First-principles data

a parallel bilayer of GaSe-type AlSe on GaSe with its upper layer shifted 5/12 of the cell's long diagonal from AbbA AbbA stacking (sites lettered from the bottom, anions in capitals, strained to a common lattice, AbbA BccB is at 1/3) was studied in r2SCAN+rVV10 (remark: not checked against measurements), where its E$_{rel}$ (reference: AbbA BccB stacking) equals 7.22 meV per unit cell, its interlayer gap Δz between the interfacial atomic planes equals 3.403 Å and its potential step ΔV (upper minus lower vacuum) equals 26.5 mV.
a bilayer of GaSe-type GaInS2 (S-In-Ga-S from the bottom) on GaSe with its upper layer shifted 5/12 of the cell's long diagonal from AbbA AbbA stacking (sites lettered from the bottom, anions in capitals, strained to a common lattice, AbbA BccB is at 1/3) was studied in r2SCAN+rVV10 (remark: not checked against measurements), where its E$_{rel}$ (reference: AbbA BccB stacking) equals 7.68 meV per unit cell, its interlayer gap Δz between the interfacial atomic planes equals 3.260 Å and its potential step ΔV (upper minus lower vacuum) equals 329.8 mV.